Relaxed structures from a DFT study of these cases:
- (cyclopentadienyl)indium adsorbed on a full inhibitor layer of (dimethylamino)trimethylsilane (bound by SiMe3(NMe2) + H* → SiC3H9* + C2H7N; 2.7 per nm²) on amorphous Al2O3 with 7.2 OH per nm²
- the reaction O-H* + InCp → O-In* + CpH (InCp = (cyclopentadienyl)indium) at a full inhibitor layer of (dimethylamino)trimethylsilane (bound by SiMe3(NMe2) + H* → SiC3H9* + C2H7N; 2.7 per nm²) on amorphous Al2O3 with 7.2 OH per nm²
- the reaction O-[C3H9Si]* + InCp → O-In* + [C3H9Si]C5H5 (InCp = (cyclopentadienyl)indium) at a full inhibitor layer of (dimethylamino)trimethylsilane (bound by SiMe3(NMe2) + H* → SiC3H9* + C2H7N; 2.7 per nm²) on amorphous Al2O3 with 7.2 OH per nm²
- (cyclopentadienyl)indium adsorbed on a full inhibitor layer of (dimethylamino)trimethylsilane (bound by SiMe3(NMe2) + H* → SiC3H9* + C2H7N; 2.7 per nm²), less one molecule per cell, on amorphous Al2O3 with 7.2 OH per nm²
- the reaction O-H* + InCp → O-In* + CpH (InCp = (cyclopentadienyl)indium) at a full inhibitor layer of (dimethylamino)trimethylsilane (bound by SiMe3(NMe2) + H* → SiC3H9* + C2H7N; 2.7 per nm²), less one molecule per cell, on amorphous Al2O3 with 7.2 OH per nm²
- the reaction O-[C3H9Si]* + InCp → O-In* + [C3H9Si]C5H5 (InCp = (cyclopentadienyl)indium) at a full inhibitor layer of (dimethylamino)trimethylsilane (bound by SiMe3(NMe2) + H* → SiC3H9* + C2H7N; 2.7 per nm²), less one molecule per cell, on amorphous Al2O3 with 7.2 OH per nm²

They can include metastable forms and reference structures, such as a clean host or a free molecule. Learned potentials proposed many of the starting structures, and made any amorphous part.

A slab (Al36C11H35InO61Si2), relaxed in r2SCAN+rVV10 with the first 52 atoms held:
146
Lattice="10.3634 0 0 -0.0736 10.699 0 0 0 30" pbc="T T F"
H 0.559 4.656 6
H 9.607 0.713 6.199
H 5.632 10.403 6.731
O 0.467 5.129 6.829
O 9.748 10.666 6.761
H 9.216 6.821 7.071
O 5.081 10.394 7.52
H 5.85 3.325 7.611
H 1.074 0.032 7.696
O 8.667 6.339 7.703
O 9.895 2.857 7.856
O 7.309 9.059 7.923
O 7.394 1.112 8.008
O 5.21 2.731 8.013
O 2.407 3.369 8.13
Al 9.449 4.684 8.081
Al 1.776 5.05 8.104
O 2.843 6.349 8.106
Al 8.641 10.293 8.097
O 1.708 0.529 8.281
Al 1.059 2.227 8.485
Al 5.694 1.061 8.626
O 7.882 4.029 8.639
O 9.609 8.793 8.656
Al 8.473 2.212 8.85
Al 5.698 9.097 8.78
Al 8.071 7.672 8.858
O 3.776 9.044 9.201
Al 3.864 3.176 9.336
O 0.419 4.942 9.326
O 9.387 0.712 9.424
Al 3.141 7.388 9.432
O 4.031 1.361 9.509
O 6.329 7.542 9.528
Al 2.936 10.63 9.5
O 5.972 10.427 9.972
Al 6.879 4.149 10.114
O 0.801 2.328 10.245
O 5.134 4.168 10.174
Al 10.305 8.272 10.16
O 1.593 7.613 10.329
O 9.011 7.104 10.36
O 7.605 2.534 10.503
O 2.728 4.054 10.619
Al 0.226 0.58 10.739
O 4.096 6.629 10.674
Al 0.954 4.024 10.781
O 1.936 10.629 10.955
O 7.274 5.504 11.122
Al 5.875 6.843 11.183
O 9.971 9.604 11.252
Al 4.009 4.947 11.604
Al 8.887 5.924 11.697
Al 5.925 10.142 11.668
O 10.07 4.556 11.961
Al 8.06 1.791 12.067
Al 1.979 7.28 12.08
O 9.797 1.353 12.2
O 6.331 8.423 12.188
O 7.151 0.392 12.481
O 2.465 5.65 12.563
O 5.233 5.952 12.608
O 4.416 10.553 12.567
O 0.271 7.461 12.691
Al 2.54 10.379 12.7
O 4.493 3.578 12.812
Al 10.056 9.166 12.903
O 2.747 8.521 13.066
O 7.595 3.052 13.185
O 2.294 1.427 13.315
O 8.625 5.936 13.503
O 0.877 10.226 13.538
Al 0.387 1.223 13.725
Al 3.491 2.546 13.795
Al 6.008 3.279 13.815
Al 9.716 4.352 13.83
Al 7.036 8.533 13.845
O 8.789 8.639 13.98
Al 5.085 0.11 14.25
Al 2.255 5.396 14.295
Al 5.141 6.132 14.304
O 0.224 2.889 14.388
Al 9.951 7.062 14.44
O 5.011 1.867 14.529
O 0.555 5.536 14.546
H 1.606 3.341 14.841
O 2.572 3.715 14.803
O 6.488 7.149 14.789
O 6.512 9.989 14.788
O 9.41 0.839 14.945
O 6.039 4.702 14.908
O 3.502 6.544 14.868
Al 2.842 8.343 14.944
Al 7.645 5.628 15.074
O 3.684 9.961 15.064
O 0.997 8.047 15.22
O 8.647 4.168 15.339
Al 7.969 10.677 15.627
Al 9.224 2.515 15.757
O 8.851 6.766 15.933
O 7.571 1.632 16.242
H 0.862 8.158 16.169
H 8.519 7.606 16.302
O 3.056 8.287 16.799
H 6.949 1.891 16.924
O 8.337 9.509 16.857
H 0.517 5.613 17.109
O 10.113 2.557 17.239
H 5.16 4.453 17.196
H 5.816 7.018 17.224
H 3.175 7.448 17.257
In 3.943 10.224 17.325
H 2.02 4.717 17.391
H 0.633 0.282 17.658
C 1.086 5.051 17.854
H 1.05 9.275 17.884
C 5.062 5.136 18.029
C 5.393 6.446 18.043
C 0.432 10.087 18.276
Si 0.063 3.591 18.449
H 8.224 4.742 18.418
Si 8.987 9.599 18.366
H 9.403 7.165 18.579
H 1.339 5.724 18.681
H 8.274 1.165 18.925
C 8.825 4.234 19.179
C 8.865 7.919 19.16
H 3.515 4.341 19.315
H 7.832 7.577 19.26
H 0.812 10.316 19.276
H 6.973 10.655 19.35
C 8.121 0.173 19.356
H 1.93 2.238 19.393
C 4.529 4.757 19.371
C 5.092 7.002 19.361
H 8.226 3.417 19.59
H 5.265 8.032 19.649
C 1.019 2.697 19.788
H 5.14 3.974 19.841
H 8.998 4.952 19.984
C 4.581 6.032 20.146
H 0.417 1.9 20.233
H 9.305 7.935 20.161
H 8.45 0.209 20.398
H 1.307 3.381 20.592
H 4.264 6.13 21.174

A slab (Al36C6H29InO61Si2), relaxed in r2SCAN+rVV10 with the first 52 atoms held:
135
Lattice="10.3634 0 0 -0.0736 10.699 0 0 0 30" pbc="T T F"
H 0.559 4.656 6
H 9.607 0.713 6.199
H 5.632 10.403 6.731
O 0.467 5.129 6.829
O 9.748 10.666 6.761
H 9.216 6.821 7.071
O 5.081 10.394 7.52
H 5.85 3.325 7.611
H 1.074 0.032 7.696
O 8.667 6.339 7.703
O 9.895 2.857 7.856
O 7.309 9.059 7.923
O 7.394 1.112 8.008
O 5.21 2.731 8.013
O 2.407 3.369 8.13
Al 9.449 4.684 8.081
Al 1.776 5.05 8.104
O 2.843 6.349 8.106
Al 8.641 10.293 8.097
O 1.708 0.529 8.281
Al 1.059 2.227 8.485
Al 5.694 1.061 8.626
O 7.882 4.029 8.639
O 9.609 8.793 8.656
Al 8.473 2.212 8.85
Al 5.698 9.097 8.78
Al 8.071 7.672 8.858
O 3.776 9.044 9.201
Al 3.864 3.176 9.336
O 0.419 4.942 9.326
O 9.387 0.712 9.424
Al 3.141 7.388 9.432
O 4.031 1.361 9.509
O 6.329 7.542 9.528
Al 2.936 10.63 9.5
O 5.972 10.427 9.972
Al 6.879 4.149 10.114
O 0.801 2.328 10.245
O 5.134 4.168 10.174
Al 10.305 8.272 10.16
O 1.593 7.613 10.329
O 9.011 7.104 10.36
O 7.605 2.534 10.503
O 2.728 4.054 10.619
Al 0.226 0.58 10.739
O 4.096 6.629 10.674
Al 0.954 4.024 10.781
O 1.936 10.629 10.955
O 7.274 5.504 11.122
Al 5.875 6.843 11.183
O 9.971 9.604 11.252
Al 4.009 4.947 11.604
Al 8.889 5.926 11.696
Al 5.927 10.14 11.666
O 10.07 4.557 11.961
Al 8.059 1.793 12.066
Al 1.978 7.277 12.08
O 9.796 1.354 12.199
O 6.335 8.422 12.188
O 7.153 0.392 12.474
O 2.467 5.649 12.564
O 5.23 5.954 12.614
O 4.416 10.549 12.563
O 0.267 7.454 12.687
Al 2.54 10.376 12.694
O 4.496 3.578 12.813
Al 10.057 9.159 12.902
O 2.741 8.519 13.07
O 7.592 3.054 13.188
O 2.298 1.42 13.316
O 8.624 5.931 13.505
O 0.876 10.225 13.534
Al 0.387 1.221 13.719
Al 3.494 2.543 13.79
Al 6.007 3.283 13.822
Al 9.716 4.353 13.827
Al 7.035 8.534 13.848
O 8.79 8.632 13.98
Al 5.088 0.109 14.242
Al 2.257 5.393 14.294
Al 5.139 6.138 14.312
O 0.227 2.889 14.376
Al 9.945 7.059 14.443
O 5.012 1.864 14.527
O 0.558 5.539 14.547
H 1.604 3.336 14.829
O 2.571 3.71 14.793
O 6.49 7.15 14.792
O 6.518 10.001 14.776
O 9.416 0.836 14.944
O 6.035 4.704 14.92
O 3.495 6.549 14.877
Al 2.831 8.342 14.951
Al 7.644 5.622 15.071
O 3.707 9.944 15.071
O 0.977 8.061 15.218
O 8.655 4.165 15.344
Al 7.968 10.687 15.626
Al 9.248 2.514 15.758
O 8.845 6.76 15.94
H 0.768 8.358 16.112
O 7.599 1.637 16.265
H 8.493 7.609 16.266
O 3.023 8.326 16.808
O 8.292 9.489 16.833
H 6.974 1.91 16.937
H 0.861 5.541 17.068
O 10.191 2.548 17.207
H 2.813 7.544 17.327
In 3.951 10.239 17.323
H 2.313 4.555 17.36
C 1.392 4.936 17.81
H 0.202 7.905 18.212
H 0.658 9.628 18.223
Si 0.279 3.541 18.406
H 8.587 4.886 18.394
Si 8.571 9.361 18.443
H 7.617 7.07 18.612
H 1.664 5.577 18.655
C 0.001 8.878 18.675
H 8.857 1.09 18.829
H 6.407 8.3 18.994
C 7.459 8.024 19.121
H 7.227 0.529 19.244
H 2.101 2.086 19.231
C 9.127 4.334 19.169
C 8.292 0.281 19.298
H 8.449 3.588 19.591
C 1.219 2.548 19.682
H 0.276 8.794 19.73
H 9.379 5.043 19.962
H 0.602 1.748 20.098
H 7.63 7.856 20.187
H 8.563 0.242 20.356
H 1.561 3.172 20.512

A slab (Al36C6H30O61Si2), relaxed in r2SCAN+rVV10 with the first 52 atoms held:
135
Lattice="10.3634 0 0 -0.0736 10.699 0 0 0 27.5" pbc="T T F"
H 0.559 4.656 6
H 9.607 0.713 6.199
H 5.632 10.403 6.731
O 0.467 5.129 6.829
O 9.748 10.666 6.761
H 9.216 6.821 7.071
O 5.081 10.394 7.52
H 5.85 3.325 7.611
H 1.074 0.032 7.696
O 8.667 6.339 7.703
O 9.895 2.857 7.856
O 7.309 9.059 7.923
O 7.394 1.112 8.008
O 5.21 2.731 8.013
O 2.407 3.369 8.13
Al 9.449 4.684 8.081
Al 1.776 5.05 8.104
O 2.843 6.349 8.106
Al 8.641 10.293 8.097
O 1.708 0.529 8.281
Al 1.059 2.227 8.485
Al 5.694 1.061 8.626
O 7.882 4.029 8.639
O 9.609 8.793 8.656
Al 8.473 2.212 8.85
Al 5.698 9.097 8.78
Al 8.071 7.672 8.858
O 3.776 9.044 9.201
Al 3.864 3.176 9.336
O 0.419 4.942 9.326
O 9.387 0.712 9.424
Al 3.141 7.388 9.432
O 4.031 1.361 9.509
O 6.329 7.542 9.528
Al 2.936 10.63 9.5
O 5.972 10.427 9.972
Al 6.879 4.149 10.114
O 0.801 2.328 10.245
O 5.134 4.168 10.174
Al 10.305 8.272 10.16
O 1.593 7.613 10.329
O 9.011 7.104 10.36
O 7.605 2.534 10.503
O 2.728 4.054 10.619
Al 0.226 0.58 10.739
O 4.096 6.629 10.674
Al 0.954 4.024 10.781
O 1.936 10.629 10.955
O 7.274 5.504 11.122
Al 5.875 6.843 11.183
O 9.971 9.604 11.252
Al 4.009 4.947 11.604
Al 5.879 10.122 11.641
Al 8.893 5.927 11.702
O 10.065 4.551 11.953
Al 8.006 1.817 12.091
Al 1.993 7.276 12.082
O 9.727 1.312 12.203
O 6.369 8.455 12.197
O 4.38 10.545 12.5
O 6.87 0.558 12.58
O 2.479 5.65 12.568
O 5.236 5.975 12.621
O 0.28 7.435 12.668
Al 2.546 10.395 12.687
O 4.495 3.598 12.803
Al 10.098 9.138 12.902
O 2.746 8.53 13.072
O 7.607 3.122 13.176
O 2.298 1.438 13.298
O 8.623 5.928 13.508
O 0.889 10.236 13.527
Al 0.374 1.222 13.716
Al 3.506 2.547 13.788
Al 6.013 3.342 13.807
Al 9.699 4.342 13.824
Al 7.071 8.522 13.878
Al 5.356 0.235 14.039
O 8.822 8.612 13.962
Al 2.259 5.395 14.303
Al 5.142 6.158 14.324
O 0.22 2.886 14.36
Al 9.957 7.045 14.448
O 5.058 1.914 14.497
O 0.556 5.522 14.535
H 1.621 3.336 14.833
O 2.581 3.71 14.792
O 6.502 7.154 14.805
O 6.622 10.004 14.791
O 9.427 0.836 14.949
O 6.036 4.726 14.928
O 3.498 6.553 14.88
Al 2.85 8.344 14.946
O 3.884 10.002 14.908
Al 7.652 5.624 15.091
O 0.987 8.044 15.188
O 8.65 4.154 15.353
Al 8.036 10.662 15.701
Al 9.269 2.514 15.78
O 8.86 6.75 15.94
H 3.896 10.085 15.878
H 0.815 8.378 16.078
O 7.645 1.61 16.33
H 8.537 7.603 16.292
O 3.057 8.604 16.692
O 8.407 9.442 16.858
H 0.965 5.508 17.047
H 7.092 1.866 17.069
O 10.225 2.559 17.212
H 2.914 7.883 17.305
H 2.384 4.49 17.379
C 1.468 4.904 17.808
H 8.668 4.968 18.336
H 0.085 7.652 18.293
Si 0.312 3.554 18.412
H 0.698 9.313 18.44
Si 8.576 9.25 18.483
H 1.752 5.564 18.634
H 7.473 7.027 18.572
H 6.3 8.33 18.794
C 10.302 8.612 18.8
H 8.985 0.965 18.901
C 7.311 7.998 19.046
C 9.159 4.392 19.126
C 8.362 0.183 19.342
H 7.314 0.49 19.262
H 2.056 2.038 19.298
H 8.441 3.666 19.516
C 1.195 2.56 19.726
H 9.403 5.086 19.935
H 0.123 8.444 19.864
H 7.351 7.84 20.127
H 0.541 1.806 20.169
H 8.598 0.121 20.408
H 1.561 3.199 20.534

A slab (Al36C11H35InO61Si2), relaxed in r2SCAN+rVV10 with the first 52 atoms held:
146
Lattice="10.3634 0 0 -0.0736 10.699 0 0 0 30" pbc="T T F"
H 0.559 4.656 6
H 9.607 0.713 6.199
H 5.632 10.403 6.731
O 0.467 5.129 6.829
O 9.748 10.666 6.761
H 9.216 6.821 7.071
O 5.081 10.394 7.52
H 5.85 3.325 7.611
H 1.074 0.032 7.696
O 8.667 6.339 7.703
O 9.895 2.857 7.856
O 7.309 9.059 7.923
O 7.394 1.112 8.008
O 5.21 2.731 8.013
O 2.407 3.369 8.13
Al 9.449 4.684 8.081
Al 1.776 5.05 8.104
O 2.843 6.349 8.106
Al 8.641 10.293 8.097
O 1.708 0.529 8.281
Al 1.059 2.227 8.485
Al 5.694 1.061 8.626
O 7.882 4.029 8.639
O 9.609 8.793 8.656
Al 8.473 2.212 8.85
Al 5.698 9.097 8.78
Al 8.071 7.672 8.858
O 3.776 9.044 9.201
Al 3.864 3.176 9.336
O 0.419 4.942 9.326
O 9.387 0.712 9.424
Al 3.141 7.388 9.432
O 4.031 1.361 9.509
O 6.329 7.542 9.528
Al 2.936 10.63 9.5
O 5.972 10.427 9.972
Al 6.879 4.149 10.114
O 0.801 2.328 10.245
O 5.134 4.168 10.174
Al 10.305 8.272 10.16
O 1.593 7.613 10.329
O 9.011 7.104 10.36
O 7.605 2.534 10.503
O 2.728 4.054 10.619
Al 0.226 0.58 10.739
O 4.096 6.629 10.674
Al 0.954 4.024 10.781
O 1.936 10.629 10.955
O 7.274 5.504 11.122
Al 5.875 6.843 11.183
O 9.971 9.604 11.252
Al 4.009 4.947 11.604
Al 5.884 10.123 11.641
Al 8.893 5.928 11.705
O 10.064 4.553 11.953
Al 8.005 1.822 12.093
Al 1.989 7.273 12.084
O 9.726 1.322 12.185
O 6.372 8.452 12.195
O 4.38 10.539 12.492
O 6.868 0.564 12.581
O 2.482 5.652 12.58
O 5.24 5.976 12.623
O 0.273 7.432 12.669
Al 2.547 10.392 12.687
O 4.501 3.6 12.802
Al 10.092 9.136 12.904
O 2.741 8.53 13.069
O 7.615 3.131 13.178
O 2.298 1.438 13.288
O 8.621 5.921 13.517
O 0.885 10.237 13.524
Al 0.366 1.221 13.689
Al 3.502 2.551 13.783
Al 6.016 3.337 13.809
Al 9.696 4.337 13.824
Al 7.067 8.51 13.875
Al 5.34 0.235 14.035
O 8.818 8.609 13.971
O 0.242 2.885 14.344
Al 2.261 5.406 14.322
Al 5.149 6.154 14.326
O 5.05 1.914 14.495
O 0.552 5.516 14.536
Al 9.957 7.04 14.451
H 1.566 3.334 14.735
O 2.557 3.705 14.781
O 6.51 7.145 14.816
O 6.596 9.986 14.78
O 9.38 0.839 14.869
O 6.04 4.719 14.938
O 3.51 6.569 14.88
Al 2.847 8.351 14.945
O 3.856 10.021 14.894
Al 7.66 5.611 15.105
O 0.987 8.037 15.178
O 8.673 4.146 15.371
Al 8.008 10.684 15.656
Al 9.268 2.487 15.79
H 3.835 10.129 15.863
O 8.866 6.75 15.956
H 0.859 8.308 16.097
O 7.593 1.632 16.254
H 8.537 7.597 16.308
O 3.003 8.652 16.689
O 8.394 9.536 16.889
H 7.023 1.871 16.986
H 0.884 4.52 17.107
O 10.258 2.325 17.183
H 3.554 4.502 17.26
H 2.964 7.942 17.337
In 1.788 1.661 17.467
C 1.515 5.145 17.723
C 2.876 5.143 17.811
H 0.163 6.751 18.354
H 6.483 7.757 18.362
Si 8.208 9.493 18.517
H 6.199 0.173 18.586
H 8.063 7.013 18.626
H 9.284 3.529 18.712
C 0.982 6.112 18.701
C 3.287 6.141 18.772
C 7.421 7.847 18.92
H 0.286 9.091 18.865
H 7.634 1.14 19.017
C 7.154 0.163 19.119
H 8.254 4.926 19.114
H 4.311 6.348 19.054
H 10.251 0.057 19.219
C 2.18 6.759 19.27
C 9.876 9.71 19.329
C 9.001 4.232 19.504
H 2.161 7.554 20.004
H 7.192 7.734 19.982
Si 0.161 5.095 20.137
H 6.923 0.025 20.179
H 1.372 2.931 20.16
H 8.536 3.668 20.318
H 9.859 9.482 20.398
C 1.372 3.828 20.785
H 2.392 4.215 20.819
H 9.437 7.117 21.084
C 10.072 6.32 21.479
H 1.091 3.52 21.795
H 0.591 6.782 21.927
H 9.514 5.819 22.275

A slab (Al36C3H21InO61Si), relaxed in r2SCAN+rVV10 with the first 52 atoms held:
123
Lattice="10.3634 0 0 -0.0736 10.699 0 0 0 30" pbc="T T F"
H 0.559 4.656 6
H 9.607 0.713 6.199
H 5.632 10.403 6.731
O 0.467 5.129 6.829
O 9.748 10.666 6.761
H 9.216 6.821 7.071
O 5.081 10.394 7.52
H 5.85 3.325 7.611
H 1.074 0.032 7.696
O 8.667 6.339 7.703
O 9.895 2.857 7.856
O 7.309 9.059 7.923
O 7.394 1.112 8.008
O 5.21 2.731 8.013
O 2.407 3.369 8.13
Al 9.449 4.684 8.081
Al 1.776 5.05 8.104
O 2.843 6.349 8.106
Al 8.641 10.293 8.097
O 1.708 0.529 8.281
Al 1.059 2.227 8.485
Al 5.694 1.061 8.626
O 7.882 4.029 8.639
O 9.609 8.793 8.656
Al 8.473 2.212 8.85
Al 5.698 9.097 8.78
Al 8.071 7.672 8.858
O 3.776 9.044 9.201
Al 3.864 3.176 9.336
O 0.419 4.942 9.326
O 9.387 0.712 9.424
Al 3.141 7.388 9.432
O 4.031 1.361 9.509
O 6.329 7.542 9.528
Al 2.936 10.63 9.5
O 5.972 10.427 9.972
Al 6.879 4.149 10.114
O 0.801 2.328 10.245
O 5.134 4.168 10.174
Al 10.305 8.272 10.16
O 1.593 7.613 10.329
O 9.011 7.104 10.36
O 7.605 2.534 10.503
O 2.728 4.054 10.619
Al 0.226 0.58 10.739
O 4.096 6.629 10.674
Al 0.954 4.024 10.781
O 1.936 10.629 10.955
O 7.274 5.504 11.122
Al 5.875 6.843 11.183
O 9.971 9.604 11.252
Al 4.009 4.947 11.604
Al 5.88 10.122 11.641
Al 8.892 5.928 11.701
O 10.065 4.555 11.953
Al 8.006 1.818 12.092
Al 1.995 7.279 12.081
O 9.725 1.311 12.202
O 6.373 8.454 12.197
O 4.383 10.544 12.498
O 6.871 0.558 12.582
O 2.471 5.65 12.563
O 5.234 5.977 12.619
O 0.287 7.435 12.677
Al 2.549 10.398 12.69
O 4.49 3.603 12.807
Al 10.099 9.138 12.903
O 2.75 8.531 13.072
O 7.605 3.127 13.169
O 2.302 1.437 13.299
O 8.63 5.934 13.507
O 0.888 10.238 13.528
Al 0.371 1.223 13.718
Al 3.504 2.548 13.797
Al 6.011 3.342 13.806
Al 9.691 4.338 13.819
Al 7.075 8.523 13.878
Al 5.361 0.236 14.039
O 8.827 8.611 13.968
O 0.235 2.894 14.341
Al 2.259 5.39 14.295
Al 5.141 6.158 14.323
O 5.059 1.915 14.495
Al 9.961 7.05 14.456
O 0.555 5.516 14.566
H 1.58 3.324 14.772
O 2.56 3.706 14.792
O 6.503 7.153 14.801
O 6.628 10.003 14.792
O 9.423 0.849 14.948
O 6.034 4.728 14.926
O 3.495 6.547 14.876
Al 2.858 8.344 14.944
O 3.889 10.006 14.901
Al 7.647 5.627 15.082
O 0.994 8.048 15.194
O 8.646 4.157 15.34
Al 8.038 10.664 15.705
Al 9.261 2.513 15.818
O 8.86 6.744 15.949
H 3.899 10.086 15.871
H 0.819 8.386 16.083
O 7.627 1.604 16.334
H 8.542 7.592 16.318
O 3.102 8.604 16.68
O 8.425 9.452 16.869
H 7.138 1.824 17.128
O 10.186 2.687 17.247
H 2.896 7.926 17.323
In 0.568 4.502 17.749
H 0.901 9.656 18.065
H 0.451 7.94 18.215
Si 8.819 9.379 18.468
C 0.266 8.948 18.605
H 9.101 1.126 18.809
H 8.029 7.051 18.775
H 6.733 8.204 19.116
C 7.803 8.016 19.238
C 8.545 0.316 19.293
H 7.477 0.553 19.268
H 0.6 8.943 19.646
H 8.839 0.288 20.346
H 8.005 7.92 20.308
